Computed values

formula  symmetry  method  result  lab value
Sn4As3  R-3m  vdW-DF-cx  a-axis lattice constant 4.093 angstrom; unit-cell edge length c 36.000 angstrom  a = 4.09, c = 36.06 Å (laitakarite type)
YB6  Pm-3m  HSE06  a-axis lattice constant 4.082 angstrom  a = 4.113 Å (cubic, CsCl type)